Formula  Space group  Case  Method  Result
Au5Zn2  C2/c  (100) surface, 12.7 Å film  r²SCAN  vacuum work function 4.70 eV
Sn2S3Te  P3m1  Se substituting for S (site 3 of 6), 1 in 18  mBEEF  density of states within about 0.4 eV of the Fermi energy 0.219 states/eV per atom